r2SCAN gives an O vacancy with added NH near the interface of amorphous SiO2 on amorphous InGaZnO4 (5.6 Å into the amorphous SiO2 from interface 1) (remark: one site in one model; not checked against measurements) a passivation reaction energy (negative if exothermic) exchanging atoms with N2 molecules and H2 molecules, Fermi level at mid-gap of amorphous InGaZnO4 of 0.60 eV and a passivation energy, NH3 in and H2 out, exothermic < 0, Fermi level at amorphous InGaZnO4 mid-gap of 1.59 eV.